Computed values

Within r²SCAN, the 180° domain wall on (21-30) in wurtzite LiI (an IDB* with a kink every 2½ cells, whose step moves those kinks, at +3% biaxial strain across the polar axis) (remark: not checked against measurements) is found to have a domain-wall energy of 18.6 mJ/m², a domain-wall motion barrier per unit wall area of 14.0 mJ/m² and a ΔP between the adjacent domains of 39.3 μC cm⁻².
the 180° domain wall on (21-30) in wurtzite ZnO (an IDB* with a kink every 2½ cells, whose step moves those kinks, at -3% biaxial strain across the polar axis) was studied in HSE06 on r2SCAN+rVV10 geometries (remark: not checked against measurements), where its domain-wall energy equals 192.1 mJ/m² and its domain-wall motion barrier per unit wall area equals 124.2 mJ/m².
Within r²SCAN, the 180° ferroelectric domain wall parallel to (100) in the polar orthorhombic (Pca2_1) phase of ZrO₂ (with the tetragonal pattern reversed and the polar layers in register) (remark: not checked against measurements) is found to have a domain-wall energy of 268.5 mJ/m², a barrier for the whole wall to move one step, with oxygen staying in its cation tetrahedron of 856.8 mJ/m² and a polarization change across the domain wall, O staying in its cation tetrahedron of 103.1 μC cm⁻².
Within PBEsol, the 180° domain wall parallel to (11-20) in GaN (wurtzite, P6_3mc) (armchair domain wall between opposite polarities, +5% biaxial strain transverse to the polar axis) (remark: not checked against measurements) is found to have a domain-wall energy of 267.4 mJ/m², a domain-wall motion barrier per unit wall area of 215.5 mJ/m² and a ΔP between the adjacent domains of 234.3 μC cm⁻².
the 180° domain wall parallel to (10-10) in MgSe (wurtzite, P6_3mc) (zigzag IDB*, -3% biaxial strain in the c-plane) was studied in LDA on r2SCAN+rVV10 geometries (remark: not checked against measurements), where its domain-wall energy equals 103.7 mJ/m² and its domain-wall motion barrier per unit wall area equals 241.4 mJ/m².
the 180° ferroelectric domain wall parallel to (010) in the polar orthorhombic (Pca2_1) phase of Hf₀.₅Zr₀.₅O₂ (with the tetragonal pattern reversed and the polar layers in register, which is locally Pbca, cations ordered in planes that alternate along c, at -3% biaxial strain across the polar axis) was studied in HSE06 on r2SCAN+rVV10 geometries (remark: not checked against measurements), where its domain-wall energy equals -71.3 mJ/m² and its barrier for the whole wall to move one step, with oxygen staying in its cation tetrahedron equals 376.5 mJ/m².
the (11-20) 180° domain boundary of R3c LiTaO₃ (Y-type domain wall, biaxial strain of -1% (⊥ c)) was studied in LDA on r2SCAN+rVV10 geometries (remark: not checked against measurements), where its domain-wall energy equals 70.9 mJ/m² and its domain-wall motion barrier per unit wall area equals 34.5 mJ/m².
the 180° ferroelectric domain wall parallel to (010) in the polar orthorhombic (Pca2_1) phase of HfO₂ (with the tetragonal pattern reversed and the polar layers shifted by half a cell, strained across the polar axis by 0% along a and -3% along b) was studied in PBEsol (remark: not checked against measurements; a lower form on the path isn't counted), where its domain-wall energy equals 338.9 mJ/m² and its barrier for the whole wall to move one step, with oxygen staying in its cation tetrahedron equals 591.5 mJ/m².
the 180° domain wall on (10-10) in wurtzite Al0.741Sc0.130Y0.130N (the zigzag inversion boundary IDB*, one random arrangement of 216 sites) was studied in HSE06 on r2SCAN+rVV10 geometries (remark: not checked against measurements), where its domain-wall energy equals 146 mJ/m² and its mean barrier for sideways motion of the flat domain wall by one step equals 383 mJ/m².
Within r2SCAN on r2SCAN+rVV10 geometries, the 180° domain wall parallel to (11-20) in Ga₀.₅₀₀Sc₀.₅₀₀N (wurtzite, P6_3mc) (armchair domain wall, single random-alloy snapshot (240 sites)) (remark: not checked against measurements) is found to have a domain-wall energy of 183 mJ/m² and a mean barrier for sideways motion of the flat domain wall by one step of 103 mJ/m².
Within r2SCAN on r2SCAN+rVV10 geometries, the 180° domain wall parallel to (10-10) in Al₀.₉₂₆Mg₀.₀₃₇Zr₀.₀₃₇N (wurtzite, P6_3mc) (zigzag IDB*, single disorder realization, 216 sites) (remark: not checked against measurements) is found to have a domain-wall energy of 218 mJ/m² and a mean barrier for sideways motion of the flat domain wall by one step of 478 mJ/m².
Within PBEsol, the 180° domain wall parallel to (31-40) in SiC (wurtzite, P6_3mc) (stepped IDB* (a kink each 3½ cells), propagating through movement of those kinks, under -2% c-plane biaxial strain) (remark: not checked against measurements) is found to have a domain-wall energy of 582.7 mJ/m², a domain-wall motion barrier per unit wall area of 292.8 mJ/m² and a ΔP between the adjacent domains of 400.1 μC cm⁻².
Within r2SCAN+rVV10, the 180° domain wall parallel to (31-40) in AlN (wurtzite, P6_3mc) (stepped IDB* (a kink each 3½ cells), propagating through movement of those kinks, under +2% c-plane biaxial strain) (remark: not checked against measurements) is found to have a domain-wall energy of 257.7 mJ/m², a domain-wall motion barrier per unit wall area of 119.2 mJ/m², an activationless field for motion of the whole domain wall at 0 K of 23 MV/cm and a ΔP between the adjacent domains of 251.0 μC cm⁻².
the 180° domain wall on (11-20) in wurtzite Al0.917Mg0.042Hf0.042N (the armchair inversion boundary, one random arrangement of 240 sites) was studied in LDA on r2SCAN+rVV10 geometries (remark: not checked against measurements), where its domain-wall energy equals 282 mJ/m² and its mean barrier for sideways motion of the flat domain wall by one step equals 277 mJ/m².
Within LDA on r2SCAN+rVV10 geometries, the 180° domain wall on (10-10) in wurtzite BeO (the zigzag inversion boundary IDB*, at -2% biaxial strain across the polar axis) (remark: not checked against measurements) is found to have a domain-wall energy of 274.2 mJ/m² and a domain-wall motion barrier per unit wall area of 611.8 mJ/m².
Within LDA on r2SCAN+rVV10 geometries, the 180° domain wall parallel to (10-10) in Al₀.₉₂₆Zn₀.₀₃₇Hf₀.₀₃₇N (wurtzite, P6_3mc) (zigzag IDB*, single disorder realization, 216 sites) (remark: not checked against measurements) is found to have a domain-wall energy of 241 mJ/m² and a mean barrier for sideways motion of the flat domain wall by one step of 470 mJ/m².
Within r2SCAN+rVV10, the 180° domain wall parallel to (31-40) in CdS (wurtzite, P6_3mc) (stepped IDB* (a kink each 3½ cells), propagating through movement of those kinks) (remark: not checked against measurements) is found to have a domain-wall energy of 132.2 mJ/m², a domain-wall motion barrier per unit wall area of 46.0 mJ/m², an activationless field for motion of the whole domain wall at 0 K of 17 MV/cm and a ΔP between the adjacent domains of 105.7 μC cm⁻².
Within r2SCAN+rVV10, the 180° domain wall on (10-10) in wurtzite Al0.500Sc0.250Ga0.250N (the zigzag inversion boundary IDB*, one random arrangement of 216 sites) (remark: not checked against measurements) is found to have a domain-wall energy of 213 mJ/m² and a mean barrier for sideways motion of the flat domain wall by one step of 389 mJ/m².
the 180° domain wall parallel to (21-30) in ZnSe (wurtzite, P6_3mc) (stepped IDB* (a kink each 2½ cells), propagating through movement of those kinks) was studied in r²SCAN (remark: not checked against measurements), where its domain-wall energy equals 155.2 mJ/m², its domain-wall motion barrier per unit wall area equals 80.7 mJ/m² and its ΔP between the adjacent domains equals 115.3 μC cm⁻².
the 180° domain wall parallel to (10-10) in Al₀.₆₆₇Ga₀.₃₃₃N (wurtzite, P6_3mc) (zigzag IDB*, single disorder realization, 216 sites) was studied in r2SCAN on r2SCAN+rVV10 geometries (remark: not checked against measurements), where its domain-wall energy equals 279 mJ/m² and its mean barrier for sideways motion of the flat domain wall by one step equals 585 mJ/m².